Compound; Space group; System; Functional; Remark; net spin moment [Bohr magnetons per atom]
AlGa₂Mn₃; P2/m; -; GGA-PBEsol; -; 1.17
FeGe₂MnY; F222; -; DFT-LDA; -; 0.57
CoCrTi₂ (110) surface; Fm3̄m; t_film = 6.3 Å; vdW-DF-C09; -; 0.44
Cr2TaNbC4; R-3m; -; HSE; -; 0.65
CrFeNbTa (110) surface; P4mm; t_film = 8.6 Å; r²SCAN; -; 0.50
Co₃Ti (0001) surface; R3̄m; t_film = 18.4 Å; r²SCAN; doubtful; 0.74
EuIn2Ir4Ge4; I-42m; -; GGA-PBEsol; -; 0.63
Mn3Co; Fm-3m; (110) surface, 7.9 Å film; r2SCAN+rVV10; -; 3.33
MnPdP; P4/nmm; -; HSE; -; 0.83
CoFe₇; I4/mmm; -; r²SCAN; -; 2.53
N₂SbU₂; I4/mmm; -; PBEsol+SOC; -; 0.48
CoIr₂Zn (100) surface; I4̄m2; t_film = 7.4 Å; GGA-PBEsol; doubtful; 0.07
AuFePt₂; -; (112̄0) surface slab, with a thickness of about 8 Å; GGA-PBEsol; -; 0.94
CrB-type manganese monoboride (100) surface; -; t_film = 5.8 Å; SOGGA; -; 1.15
FeGaPt₃ (010) surface; C2/c; t_film = 21.7 Å; GGA-PBEsol; -; 0.72
AgAuMn (110) surface; I4mm; t_film = 11.7 Å; GGA-PBEsol; -; 1.38